Simulation summary

Q: What does PBEsol give for Sc2YAlN4 (P4mm) (remark: without LO-TO splitting)?
A: The top optical phonon is 744 cm⁻¹.

Task: estimate the PET-OMat-S (machine-learned potential) result for CuNi2VS4 (P-42m) (remark: without LO-TO splitting).
Answer: top optical phonon 453 cm⁻¹

Task: estimate the PBEsol result for Mg2CdHg3O6 (C2/m) (remark: without LO-TO splitting).
Answer: top optical phonon 656 cm⁻¹

Q: What does PBEsol give for Fe2In3 (P-3m1) (remark: without LO-TO splitting)?
A: The top optical phonon is 243 cm⁻¹.